{"formula": "Pt₃P₂", "sg": "C2/c", "xc": "r²SCAN", "reflectance at 450 nm [%]": 52, "reflectance at 550 nm [%]": 55, "reflectance at 633 nm [%]": 54, "reflectance at 650 nm [%]": 54}
{"formula": "BaAu₁₂", "sg": "I4/mmm", "xc": "r²SCAN", "reflectance at 450 nm [%]": 44, "reflectance at 550 nm [%]": 60, "reflectance at 633 nm [%]": 69, "reflectance at 650 nm [%]": 71}
{"formula": "Ag₄Zn₂Al₃", "sg": "C2/m", "xc": "r²SCAN", "reflectance at 450 nm [%]": 72, "reflectance at 550 nm [%]": 71, "reflectance at 633 nm [%]": 69, "reflectance at 650 nm [%]": 69}
{"formula": "ScPtGa₂", "sg": "Cmcm", "xc": "r²SCAN", "reflectance at 450 nm [%]": 50, "reflectance at 550 nm [%]": 52, "reflectance at 633 nm [%]": 55, "reflectance at 650 nm [%]": 55}
{"formula": "Y₆Bi₅Sb", "sg": "C2/m", "xc": "r2SCAN+rVV10", "reflectance at 450 nm [%]": 41, "reflectance at 550 nm [%]": 41, "reflectance at 633 nm [%]": 41, "reflectance at 650 nm [%]": 41}
{"formula": "Mg₈PtSi₂", "sg": "C2/m", "xc": "r²SCAN", "reflectance at 450 nm [%]": 68, "reflectance at 550 nm [%]": 62, "reflectance at 633 nm [%]": 59, "reflectance at 650 nm [%]": 58}
{"formula": "Ru₂ZnSi", "sg": "Cmcm", "xc": "r²SCAN", "reflectance at 450 nm [%]": 52, "reflectance at 550 nm [%]": 56, "reflectance at 633 nm [%]": 59, "reflectance at 650 nm [%]": 60}
{"formula": "ScRh4Sn6", "sg": "I-42m", "xc": "r²SCAN", "reflectance at 450 nm [%]": 50, "reflectance at 550 nm [%]": 51, "reflectance at 633 nm [%]": 47, "reflectance at 650 nm [%]": 46}